DFT results

## silver thioarsenite (11-20) (R3c)/indium monoselenide (0001) (P6_3/mmc) junction
r²SCAN+rVV10 with HSE06 band edges results
valence offset (film less substrate): 0.813 eV
conduction offset (film less substrate): 1.47 eV

## I-42d SiO2(110) on Pnma BaSi2O5(100)
r²SCAN+rVV10 with HSE06 band edges results
valence offset (film less substrate): -0.568 eV
conduction offset (film less substrate): 0.578 eV

## palladium diantimonide (100) (Pa-3) grown on tantalum nitride (100) (Fm-3m)
r²SCAN+rVV10 results
work of separation: 1.21 J/m²
shortest distance across: 2.86 Å
contact potential: 1.43 eV

## tantalum dioxide (100) (P4_2/mnm) grown on lanthanum borate (100) (Pnma), coincidence cell 4
r²SCAN+rVV10 results
remark: this method failed a lab check: work of separation
work of separation: 1.45 J/m²

## BaMg5Zn2 in Immm
r²SCAN results
net moment: 0.00 μB/atom

## copper niobium sulfide (100) (P-43m) grown on Ba3W2O9 (11-23) (R-3c), coincidence cell 2
r²SCAN+rVV10 results
work of separation: 0.499 J/m²
shortest distance across: 1.86 Å
interface dipole: 1.02 eV

## molybdenum disilicide/boron phosphide (001) interface
r²SCAN with HSE06 band edges results
remark: this method failed a lab check: a barrier's change between two contacts on one III–V crystal; this method failed a lab check: a barrier's change between two nitrides or other such compounds on Si or Ge
electron barrier: 1.53 eV
hole barrier: 0.417 eV

## molybdenum mononitride (10-10) (P6_3mc) grown on NdHg (110) (Pm-3m)
r²SCAN+rVV10 results
work of separation: 3.12 J/m²
shortest distance across: 2.25 Å
contact potential: 1.35 eV

## AlInAs2 (100) (P-4m2) [zincblende (110)] grown on Ba2PdF6 (100) (Cmce)
r²SCAN+rVV10 results
work of separation: 1.30 J/m²
shortest distance across: 1.77 Å
interface dipole: 1.49 eV

## lead zirconate/lead hafnate heterojunction, (001) orientation, at the in-plane lattice constant of NdScO3
a dielectric-dependent hybrid+SOC results
remark: this method failed a lab check: barrier for electrons
electron barrier from the first layer into the second: -0.330 eV

## sodium azide (01-12) (R-3m)/tin dioxide (101) (P4_2/mnm) junction
r²SCAN+rVV10 with HSE06 band edges results
valence offset (film less substrate): 0.751 eV
conduction offset (film less substrate): 3.13 eV

## platinum monogermanide (001) (Pnma) grown on copper (100) (Fm-3m), coincidence cell 4
r²SCAN+rVV10 results
work of separation: 2.66 J/m²
shortest distance across: 2.23 Å
contact potential: 0.187 eV

## molybdenum dioxide (001) (P4_2/mnm) grown on indium monoselenide (0001) (P-6m2)
r²SCAN+rVV10 results
remark: this method failed a lab check: work of separation
work of separation: 0.683 J/m²

## P4/nmm BaHI(001) on P42/mnm TiO2(100)
r²SCAN+rVV10 results
work of separation: 0.415 J/m²
shortest distance across: 3.03 Å
interface dipole: -0.131 eV

## NbRu (110) (P4/mmm) grown on copper (100) (Fm-3m), coincidence cell 3
r²SCAN+rVV10 results
work of separation: 3.93 J/m²
shortest distance across: 2.47 Å
contact potential: -0.0536 eV

## YNi2 (111) (Fd-3m) grown on barium orthoplumbate (001) (I4/mmm)
r²SCAN+rVV10 results
shortest distance across: 1.83 Å
interface dipole: 1.61 eV

## Ta2Ni (110) (I4/mcm) grown on tungsten (110) (Im-3m)
r²SCAN+rVV10 results
work of separation: 5.54 J/m²
shortest distance across: 2.55 Å
contact potential: -1.04 eV

## gallium arsenide (110) (F-43m) grown on strontium zirconate (110) (Pm-3m), coincidence cell 4
r²SCAN+rVV10 results
work of separation: 0.781 J/m²
shortest distance across: 1.87 Å
interface dipole: 1.75 eV

## titanium nitride (100) (Fm-3m) grown on cesium lead bromide (100) (Pm-3m)
r²SCAN+rVV10 results
shortest distance across: 2.95 Å
interface dipole: -0.819 eV

## platinum silicide (100) (Pnma) grown on aluminum nitride (10-10) (P6_3mc)
r²SCAN+rVV10 results
remark: this method failed a lab check: work of separation
work of separation: 2.20 J/m²

## lanthanum monosulfide (100) (Fm-3m) grown on copper (100) (Fm-3m)
r²SCAN+rVV10 results
work of separation: 1.73 J/m²
shortest distance across: 2.74 Å
contact potential: -2.59 eV

## F-43m ZnSe(110) on P31c Si3N4(10-10)
r²SCAN+rVV10 results
work of separation: 1.29 J/m²
shortest distance across: 1.93 Å
interface dipole: 1.27 eV

## BaCu2O2 (001) (I4_1/amd) grown on CaCd2Sb2 (0001) (P-3m1)
r²SCAN+rVV10 results
work of separation: 1.04 J/m²
shortest distance across: 2.25 Å
interface dipole: -2.06 eV

## barium fluoride (110) (Fm-3m) grown on yttrium orthoaluminate (100) (Pnma), coincidence cell 2
r²SCAN+rVV10 results
work of separation: 0.880 J/m²
shortest distance across: 1.89 Å
interface dipole: -2.95 eV

## PtIn2 (111) (Fm-3m)/rubidium oxide (111) (Fm-3m) Schottky contact
r²SCAN+rVV10 with HSE06 band edges results
remark: this method failed a lab check: a barrier's change between two metals on one substrate
electron barrier: 0.262 eV
hole barrier: 2.48 eV

## R3m MoS2(0001) on F-43m GaSb(111)A
r²SCAN+rVV10 with HSE06 band edges results
valence offset (film less substrate): -0.536 eV
conduction offset (film less substrate): 0.260 eV

## silver (111)/Al2SiO5 (101)
r²SCAN+rVV10 results
spacing: 2.04 Å

## cesium tellurium chloride (110) (Fm-3m)/indium phosphide (110) (F-43m) junction
r²SCAN+rVV10 with HSE06 band edges results
valence offset (film less substrate): -2.30 eV
conduction offset (film less substrate): -0.491 eV

## magnesium fluoride (110) (P4_2/mnm) grown on SrAu2O4 (112) (I4_1/a)
r²SCAN+rVV10 results
work of separation: 1.06 J/m²
shortest distance across: 2.02 Å
interface dipole: 0.609 eV

## RbLuO2 (10-14) (R-3m) grown on barium hexafluorogermanate (10-10) (R-3m)
r²SCAN+rVV10 results
work of separation: 0.579 J/m²
shortest distance across: 2.34 Å
interface dipole: -0.649 eV

## monolayer yttrium oxyiodide stacked on monolayer hafnium trisulfide
HSE06 with r²SCAN's spin-orbit shift results
calculated lower sheet's gap: 1.94 eV
calculated upper sheet's gap: 4.44 eV

## BiGaO3 (001) (Pcca) grown on titanium dioxide (112) (I4_1/amd)
r²SCAN+rVV10 results
work of separation: 1.45 J/m²
shortest distance across: 1.86 Å
interface dipole: -0.631 eV